At the PET-MAD-S 1.6 (machine-learned potential) level, Hf5TiC6 (C2/m) shows a lowest zone-center optical phonon frequency (negative if imaginary) of 108.5 1/cm.